First-principles data

crystal & symmetry & theory & result \\
\hline
AgHfO(AsO$_4$) & C2/c & DFT (r2SCAN) & CBM effective mass 0.46 mₑ \\
BaSr$_2$Ca & Fm$\bar{3}$m & DFT (r2SCAN) & mean net atomic charge of Ba from Bader analysis 0.44 e; mean net atomic charge of Sr from Bader analysis 0.50 e; mean net atomic charge of Ca from Bader analysis -1.43 e \\